| formula | functional | remark | Allen-Feldman thermal conductivity at 100 K [W/mK] | Allen-Feldman thermal conductivity at 150 K [W/mK] | Allen-Feldman thermal conductivity at 200 K [W/mK] | Allen-Feldman thermal conductivity at 250 K [W/mK] | Allen-Feldman thermal conductivity at 400 K [W/mK] | Allen-Feldman thermal conductivity at 500 K [W/mK] |
|---|---|---|---|---|---|---|---|---|
| glassy Nb₀.₆₇Ti₀.₂Pb₀.₁₃Ox | r2SCAN+rVV10 | a learned potential made the glass; this method failed its lab check; its conductivities tend to be low | 0.360 | 0.497 | 0.596 | 0.668 | 0.789 | 0.828 |
| amorphous Ge30As6Te64 | r2SCAN+rVV10 | a learned potential made the glass; this method failed its lab check; its conductivities tend to be low | 0.127 | 0.131 | 0.133 | 0.134 | 0.135 | 0.135 |